non-crystalline RuO2 skin on Ru(0001) carrying 3.8 OH groups per nm² (native oxide of ruthenium, modelled), H2O adsorbed on a full inhibitor layer of acetic acid (bound by AcOH + OH* → C2H3O2* + H2O; 3.8 per nm²), lateral cell area 1.57 nm², under 10 Pa of gas
functional: transition-state theory on optB88-vdW//r²SCAN+rVV10
remark: r2SCAN+rVV10 missed its lab check on layers' densities and losses; its electronic state is in doubt; one patch of a glass that a learned potential made
base-10 logarithm of the equilibrium fractional coverage of the intact adsorbate at 250 °C, without reactions: -2.2

model SiOCH: methylated a-SiO2, 2.8 Si-CH3 nm⁻², 1.4 OH nm⁻², tricarbonyl(trimethylenemethane)ruthenium adsorbed on a full inhibitor layer of (tert-butyl)(dimethylamino)dimethylsilane (bound by SiMe2(tBu)(NMe2) + H* → SiC6H15* + C2H7N; 0.7 per nm²), lateral cell area 1.45 nm², under 10 Pa of gas
functional: transition-state theory on HSE06-D3(BJ)//r²SCAN+rVV10
remark: not checked against measurements; one patch of a glass that a learned potential made; the slab may have a lower form; with estimated vibrations
base-10 logarithm of the equilibrium fractional coverage of the intact adsorbate at 250 °C, without reactions: -8.3

Si(100)-(2×1), with one NH2 and one H on each dimer, and every NH2 on the same side of the row, methoxo(methyl)bis(methylcyclopentadienyl)hafnium adsorbed, 1.18 nm² cell, gas at 10 Pa
functional: transition-state theory on r²SCAN+rVV10
remark: not checked against measurements; crowded by its periodic images
base-10 logarithm of the equilibrium fractional coverage of the intact adsorbate at 250 °C, without reactions: -8.5

W(110) (clean surface), (cyclopentadienyl)tris(dimethylamido)zirconium adsorbed on a full inhibitor layer of (dimethylamino)trimethylsilane (bound by SiMe3(NMe2) → SiC5H14N* + ½ H2; 2.0 per nm²), less one molecule per cell,, lateral cell area 1.48 nm², under 10 Pa of gas
functional: transition-state theory on rev-vdW-DF2//r²SCAN+rVV10
remark: not checked against measurements; with estimated vibrations
base-10 logarithm of the equilibrium fractional coverage of the intact adsorbate at 250 °C, without reactions: -2.1

bare Cu(111), (tert-butylimido)tris(dimethylamido)tantalum adsorbed, 1.48 nm² cell, gas at 10 Pa
functional: transition-state theory on r²SCAN+rVV10
base-10 logarithm of the equilibrium fractional coverage of the intact adsorbate at 250 °C, without reactions: -0.3

a-HfO2 with chemisorbed Mo(NtBu)2(NMe2) (OH: 6.7 nm⁻², bound through O, formed from Mo(NtBu)2(NMe2)2 + O-H* with HNMe2 released), H2 adsorbed, lateral cell area 2.39 nm², under 10 Pa of gas
functional: transition-state theory on HSE06-D3(BJ)//r²SCAN+rVV10
remark: not checked against measurements; one patch of a glass that a learned potential made; the reference surface relaxed to a lower form
base-10 logarithm of the equilibrium fractional coverage of the intact adsorbate at 250 °C, without reactions: -7.4

Ru(0001) (clean surface), bis(ethylcyclopentadienyl)ruthenium adsorbed on a full inhibitor layer of butyl(dimethylamino)dimethylsilane (bound by SiMe2(nBu)(NMe2) → SiC8H20N* + ½ H2; 1.9 per nm²), lateral cell area 1.57 nm², under 10 Pa of gas
functional: transition-state theory on optB88-vdW//r²SCAN+rVV10
remark: not checked against measurements; with estimated vibrations
base-10 logarithm of the equilibrium fractional coverage of the intact adsorbate at 250 °C, without reactions: -4.6

Mo(110) (clean surface), MoO2Cl2 adsorbed on a full inhibitor layer of pinacolborane (bound by HBpin → BC6H12O2* + ½ H2; 2.6 per nm²), less one molecule per cell,, lateral cell area 1.54 nm², under 10 Pa of gas
functional: transition-state theory on rev-vdW-DF2//r²SCAN+rVV10
remark: not checked against measurements; with estimated vibrations
base-10 logarithm of the equilibrium fractional coverage of the intact adsorbate at 400 °C, without reactions: 0.0

clean TiN(100), H2 adsorbed on a full inhibitor layer of ethanethiol (bound by EtSH → C2H5S* + ½ H2; 5.0 per nm²), lateral cell area 1.78 nm², under 10 Pa of gas
functional: transition-state theory on r²SCAN+rVV10
remark: this method missed its lab check on layers' densities and losses
base-10 logarithm of the equilibrium fractional coverage of the intact adsorbate at 250 °C, without reactions: -9.9

Rh(111) (clean surface), bis(ethylcyclopentadienyl)ruthenium adsorbed on a full inhibitor layer of (dimethylamino)trimethylsilane (bound by SiMe3(NMe2) → SiC5H14N* + ½ H2; 2.0 per nm²), lateral cell area 0.99 nm², under 10 Pa of gas
functional: transition-state theory on optB88-vdW//r²SCAN+rVV10
remark: not checked against measurements; crowded by its periodic images; its electronic state is in doubt; r2SCAN+rVV10's magnetism here may be an artefact; with estimated vibrations
base-10 logarithm of the equilibrium fractional coverage of the intact adsorbate at 250 °C, without reactions: -2.5

(0001) face of beta-Si3N4 carrying 6.0 silicon-hydrogen bonds and 6.0 NH groups per square nanometre, tetrakis(dimethylamido)hafnium adsorbed, lateral cell area 1.50 nm², under 10 Pa of gas
functional: transition-state theory on optB88-vdW//r²SCAN+rVV10
remark: not checked against measurements
base-10 logarithm of the equilibrium fractional coverage of the intact adsorbate at 250 °C, without reactions: -8.5

amorphous MoO3 with 4.1 OH per nm² (a model of molybdenum's native oxide), bis(ethylcyclopentadienyl)ruthenium adsorbed on a full inhibitor layer of acetic acid (bound by AcOH + OH* → C2H3O2* + H2O; 4.1 per nm²), 1.46 nm² cell, gas at 10 Pa
functional: transition-state theory on HSE06-D3(BJ)//r²SCAN+rVV10
remark: not checked against measurements; a structure isn't fully relaxed; its electronic state is in doubt; one patch of a glass that a learned potential made; the reference layer relaxed to a lower form; with estimated vibrations
base-10 logarithm of the equilibrium fractional coverage of the intact adsorbate at 250 °C, without reactions: -8.0

amorphous Al2O3 with no terminating surface groups, tricarbonyl(trimethylenemethane)ruthenium adsorbed on a full inhibitor layer of (dimethylamino)trimethylsilane (bound by SiMe3(NMe2) → SiC4H12N* + CH3*; 0.9 per nm²), lateral cell area 1.11 nm², under 10 Pa of gas
functional: transition-state theory on optB88-vdW//r²SCAN+rVV10
remark: not checked against measurements; one patch of a glass that a learned potential made; with estimated vibrations
base-10 logarithm of the equilibrium fractional coverage of the intact adsorbate at 250 °C, without reactions: -3.9

bare TaN(100), cubic phase, distorted, HfCl4 adsorbed on a full inhibitor layer of acetic acid (bound by AcOH → C2H3O2* + ½ H2; 5.2 per nm²), lateral cell area 1.54 nm², under 10 Pa of gas
functional: transition-state theory on r²SCAN+rVV10
remark: not checked against measurements; its electronic state is in doubt; the ideal slab's distortion is peculiar to this cell; with estimated vibrations
base-10 logarithm of the equilibrium fractional coverage of the intact adsorbate at 250 °C, without reactions: -10.0